DFT results

| Formula | Symmetry | System | Method | Net spin on the atom (in its Voronoi cell) [electrons] | Net d spin on the atom (in its PAW sphere) [electrons] |
|---|---|---|---|---|---|
| monoclinic HfO2 | P21/c | Ba on Hf's site next to W on Hf's site, charge -2, spin 1, about C1 symmetry, nucleus: Hf with 7 O at 2.05 to 2.25 Å, 3.46 Å from the atom with the most spin | hybrid DFT (HSE06) | 0.003 | 0.003 |